Compound	Case	Theory	Remark	Result
In-doped (11-21)[1-100] symmetric tilt GB in hcp Ru	Ru substitutional site, 0.7 Å off the boundary plane, 1 solute/0.84 nm²	r2SCAN meta-GGA	this method missed its lab check	ΔE_seg (bulk Ru substitutional reference, negative = exothermic segregation) -0.54 eV
Al-segregated Ru(0001)/TaN(0001) coincidence interface, with TaN in the WC prototype and N-terminated	solute on an Ru site, 1.0 Å from the interface, 1.01 nm²/solute, 16:13 matched surface cells, rotated 13.9°, TaN strained by 2.2%/2.2%	r2SCAN meta-GGA	not checked against measurements; an idealized interface, with no sites tried inside the TaN	ΔE_seg (bulk Ru substitutional reference, negative = exothermic segregation) -0.61 eV
In at the Ru(0001)/β-Si3N4(0001) coincidence interface	Γ = 1/1.58 atoms/nm², 25:3 interface supercell, twisted by 30°, Si3N4 lattice strained 2.6% and 2.6%	r2SCAN meta-GGA	not checked against measurements; an idealized interface, with no sites tried inside the Si3N4	segregation energy at the most stable site, relative to a substitutional site in bulk Ru (negative = favorable segregation) -1.59 eV
Ti-segregated Ru(0001)/α-quartz SiO2(0001) coincidence interface, O-terminated	Γ = 1/0.82 atoms/nm², 13:4 interface supercell, twisted by 13.9°, SiO2 lattice strained -0.9% and -0.9%	RPBE	not checked against measurements; an idealized interface, with no sites tried inside the SiO2	segregation energy at the most stable site, relative to a substitutional site in bulk Ru (negative = favorable segregation) -2.80 eV
In at the Ru/TiN coincidence phase boundary, (0001) plane of Ru against the Ti-terminated (111) plane of TiN	on the most open Ru position, 1 solute per 1.01 nm², 16:13 surface-cell ratio, 13.9° in-plane rotation, TiN under 0.3% and 0.3% strain	r2SCAN meta-GGA	not checked against measurements; an idealized interface, with no sites tried inside the TiN	ΔE_seg (bulk Ru substitutional reference, negative = exothermic segregation) -0.60 eV
interfacial Mo at coincident Ru(0001)/w-AlN(000-1) (N-terminated)	Γ = 1/0.76 atoms/nm², 4:3 interface supercell, twisted by 30°, AlN lattice strained 0.5% and 0.5%	RPBE	not checked against measurements; an idealized interface, with no sites tried inside the AlN	segregation energy at the most stable site, relative to a substitutional site in bulk Ru (negative = favorable segregation) -0.54 eV